First-principles data

Q: What does GGA-PBEsol give for a Sb_Te center in sphalerite zinc telluride (defect charge of -1)?
A: The d(Sb–Zn) for the 4 closest Zn atoms is 2.54 Å and the longitudinal force constant ΦL(Sb–Zn) for the 4 Zn atoms nearest to Sb is 6.0 eV/Å².